DFT results

r2SCAN+U run on CrSiO3 in C2/c, monoclinic finished: Cr 3d orbital occupancy per atom = 4.4, centre of gravity of the occupied Cr 3d states with respect to the top of the valence band = -2.31 eV, Si 3p orbital occupancy per atom = 0.9, centre of gravity of the occupied Si 3p states with respect to the top of the valence band = -7.98 eV, O 2p orbital occupancy per atom = 5.1, centre of gravity of the occupied O 2p states with respect to the top of the valence band = -6.26 eV
r2SCAN run on TiPt4Al3 in Pmma, orthorhombic finished: absorption cross section per unit volume of a small sphere in water from 400 to 700 nm = 14 μm²/μm³, absorption cross section per unit volume of a small sphere in water from 700 to 1350 nm = 4.7 μm²/μm³